Within MACE-MPA-0 (machine-learned potential), lithium metagallate (P4/mmm) is found to have an energy per atom referenced to the R-3m atomic arrangement of 165.4 meV atom⁻¹.
Within DFT (PBEsol), Cu2NiSn (Pmmn) (+3% biaxial strain parallel to (001)) is found to have a longest Ni bond length in the first coordination shell of 2.720 Å and an ε⊥ (normal to the (001) plane) of -3.279 %.
Within MACE-MPA-0 (machine-learned potential), RuPdSi4 (R-3m) (-0.5% biaxial strain parallel to (0001)) (remark: doubtful: it relaxed to a cell whose proportions differ from the given one's by over 8%) is found to have a V/N of 15.8 Å³/atom.
RbHg4As3 (P4/mmm) was studied in DFT (PBEsol), where its enthalpy of formation equals -0.20 eV/atom.
Sn2SSe3 (P3m1) (-1.5% biaxial strain in the (0001) plane) was studied in PET-OMat-S+D3(BJ) (machine-learned potential), where its strain energy per atom equals 4.268 meV atom⁻¹ and its average in-plane stress (tensile positive) equals -1.869 GPa.
Within DFT (r2SCAN), YScAlN3 (P3m1) is found to have a wavenumber of the lowest-lying optical phonon at the Brillouin zone centre (negative if imaginary) of 146.6 cm⁻¹.
Within hybrid DFT (HSE06), lanthanum pyrosilicate (Fd-3m) (uniaxial [001] strain of -1.6%) is found to have a calculated direct band gap of 5.504 eV.
Hf2SSe2Te (Cm) (uniaxial [001] strain of +2.4%) was studied in PBE+D3(BJ) (remark: doubtful), where its DOS near EF (about ±0.4 eV) equals 0.148 states/eV per atom.
Within DFT (PBE), VFeNiGe (F-43m) (remark: doubtful) is found to have a mass density of 8.126 g cm⁻³, an average nearest-neighbor distance of 2.509 Å, a unit-cell parameter a of 5.795 Å and an average distance from the Ni site to its 8 nearest neighbors of 2.509 Å.
Sb4S3Te3 (C2/m) (+0.75% biaxial strain parallel to (100)) was studied in PBE+D3(BJ), where its strain energy per atom equals 0.727 meV atom⁻¹ and its average in-plane stress (tensile positive) equals 0.568 GPa.
Within DFT (r2SCAN), Fe2CoPt (P2/m) (remark: doubtful: it includes the strain energy of another functional's geometry) is found to have an enthalpy of formation of -0.11 eV/atom.
Cs2K4Mn2O5 (P4_2/mnm) was studied in PBE+U, where its V/N equals 23.2 Å³/atom.
tritin tetranitride (P31c) was studied in PET-MAD-S 1.6 (machine-learned potential) (remark: without LO-TO splitting), where its top zone-centre optical mode equals 751 cm⁻¹.
Within DFT (PBE), Ti4Hf2CN (P-3m1) (lattice parameters set to Ti4V2CN values) is found to have a calculated Eg of 0.00 eV.
Sc2GaAlO6 (R3) was studied in DFT (PBEsol), where its enthalpy of formation equals -3.03 eV/atom.
MgCd2ZnS4 (Pmmm) (under 6 GPa) was studied in DFT (r2SCAN), where its V/N equals 17.7 Å³/atom.
GeSb2Se2Te2 (R3m) (+1.6% biaxial strain parallel to (0001)) was studied in rev-vdW-DF2, where its unit-cell parameter a equals 4.228 Å, its c-axis lattice parameter equals 39.18 Å, its mass density equals 5.991 g cm⁻³, its average nearest-neighbor distance equals 2.894 Å, its shortest Te–neighbor distance in the first coordination shell equals 2.837 Å and its longest Te bond length in the first coordination shell equals 3.199 Å.
Within AM05, BaMg2Pb2 (P4/nmm) (+1.5% biaxial strain parallel to (001)) is found to have a DOS near EF (about ±0.2 eV) of 0.296 states/eV per atom.
MnRu2Si (Fm-3m) (lattice parameters set to MnFe2Si values) was studied in DFT (PBEsol), where its DOS near EF (about ±0.2 eV) equals 0.527 states/eV per atom, its average electron speed at the Fermi level equals 3.587 10⁵ m/s, its spin polarisation in the vicinity of the Fermi level equals 75.99 % and its largest single-site spin moment (m_max) equals 2.487 μ_B.
K2TaNbO6 (P4/mmm) (biaxially strained by +1% in the (110) plane, cell otherwise fixed) was studied in PET-MAD-S 1.6 (machine-learned potential), where its wavenumber of the lowest-lying optical phonon at the Brillouin zone centre (negative if imaginary) equals -213.2 cm⁻¹.
Within DFT (PBEsol), sodium sulfhydrate (P2_1/m) (sheared by +1.8% between the [001] and [010] axes) is found to have a wavenumber of the lowest-lying optical phonon at the Brillouin zone centre (negative if imaginary) of 75.46 cm⁻¹.
Within DFT (PBE), Sc4AlInN6 (C2/m) (uniaxial [010] strain of -1%) is found to have a calculated direct band gap of 1.715 eV.
InAlO3 (R32) was studied in SevenNet-l3i5 (machine-learned potential), where its V/N equals 10.9 Å³/atom.
In4AlBP6 (P3m1) was studied in DFT (PBE) (remark: doubtful: it includes the strain energy of another functional's geometry), where its enthalpy of formation equals -0.10 eV/atom.